DFT results

Q: What does SOGGA give for a neutral H interstitial in Zr4RhCo (space group I422) (24-atom cell)?
A: The electronic density of states near the Fermi level (within about 0.4 eV) is 1.151 states/eV per atom.

Task: estimate the r2SCAN result for cubic Ti4Ni7Ge6 (space group Im-3m).
Answer: electronic density of states near the Fermi level (within about 0.4 eV) 0.871 states/eV per atom

Task: estimate the r2SCAN+rVV10 result for indium at the zinc position (site 2 of 3) in monoclinic Y6Zn5Sn (space group C2/m) (on 1 of 10 sublattice sites).
Answer: electronic density of states near the Fermi level (within about 0.4 eV) 0.632 states/eV per atom

Task: estimate the HSE06 result for tetragonal TiRh2Pd (space group P4/mmm).
Answer: electronic density of states near the Fermi level (within about 0.4 eV) 0.588 states/eV per atom

Task: estimate the HLE17 result for cubic ZrAuCu4 (space group F-43m) (remark: doubtful: the average over energy may be far from the value at the Fermi level itself, and can even change the other way).
Answer: electronic density of states near the Fermi level (within about 0.4 eV) 0.402 states/eV per atom

Q: What does MS1 give for aluminum at the titanium position in cubic Ti3Pt (space group Pm-3n) (on 1 of 24 sublattice sites)?
A: The electronic density of states near the Fermi level (within about 0.4 eV) is 1.113 states/eV per atom.

Q: What does vdW-DF-C09 give for HfNiSi2 (space group P4/nmm)?
A: The electronic density of states near the Fermi level (within about 0.4 eV) is 0.596 states/eV per atom.

Q: What does r2SCAN give for sodium at the chromium position in cubic TaCr2 (space group Fd-3m) (on 1 of 16 sublattice sites)?
A: The electronic density of states near the Fermi level (within about 0.4 eV) is 0.730 states/eV per atom.

Q: What does PBEsol give for a neutral zirconium monovacancy (12-fold site) in monoclinic Zr8N2O (space group C2/m) (33-atom simulation cell)?
A: The electronic density of states near the Fermi level (within about 0.4 eV) is 0.692 states/eV per atom.

Task: estimate the PBEsol result for Y2PdAg (space group Fm-3m).
Answer: electronic density of states near the Fermi level (within about 0.4 eV) 0.720 states/eV per atom, shear modulus (VRH average) 30.42 GPa, Hill-averaged Young's modulus 81.84 GPa, elastic constant C11 123.9 GPa, elastic constant C12 70.20 GPa and elastic constant C44 33.08 GPa

Q: What does HISS give for orthorhombic Mg4NiZn (space group Fmmm)?
A: The electronic density of states near the Fermi level (within about 0.4 eV) is 0.306 states/eV per atom.

Q: What does WC give for hexagonal Co6HfGe4 (space group P-6m2)?
A: The electronic density of states near the Fermi level (within about 0.4 eV) is 0.813 states/eV per atom.